Simulation summary

Mn2Fe2CoNi11 (Pmmm)
functional: PBEsol
density of states within about 0.4 eV of the Fermi level: 0.907 states/eV per atom
spin polarisation near the Fermi level: -12.32 %
largest spin moment on one atom: 3.094 μB

Sn4Sb3Te (Cmmm), Se substituting for Te, 1 in 4
functional: r2SCAN+SOC
density of states within about 0.4 eV of the Fermi level: 0.453 states/eV per atom